DFT results

α-cristobalite SiO2(101) with 4.9 single silanols per nm², C atom (in CH5GaN; bonded to 3 H and Ga) of the adsorbed product of the step O-GaMe2* + NH3 → O-GaMe(NH2)* + CH4 (earlier: GaMe3 binds at O-H and loses Me as CH4), coverage 0.61 per nm²; PBEsol ΔSCF on r2SCAN+rVV10 geometries (remark: not checked against measurements; the product may have lower forms); core-level C 1s binding-energy shift (relative to C bonded to 3 H and Ga in gaseous GaMe3): 0.38 eV
monoclinic HfO2, Zr-Ti pair (Zr_Hf–Ti_Hf), charge +1, spin 1/2, about C1 symmetry, nucleus: Zr with 7 O at 2.03 to 2.24 Å, part of the defect, 2.24 Å from the atom with the most spin; r2SCAN on HSE06 geometries (remark: not checked against measurements); quadrupole coupling eQVzz/h of ⁹¹Zr: -33.2 MHz